DFT results

Q: What does r2SCAN give for an O atom (bonded to 1 Ga and 2 Zn; to 1 Ga and 3 Zn without the defect; 3.63 Å from the defect) at interstitial H (charge -1; as a hydroxyl; nearest metals In at 2.5 Å, Ga at 2.6 Å, Ga at 2.7 Å, In at 2.8 Å and Ga at 2.9 Å) in amorphous InGaZnO4 (remark: such values missed their lab check; a learned potential made the glass; metals trap two of the electrons, and in HSE06 such forms are almost never as stable as charge +1)?
A: The quadrupole coupling C_Q of ¹⁷O is 4.83 MHz and the field-gradient asymmetry η is 0.36.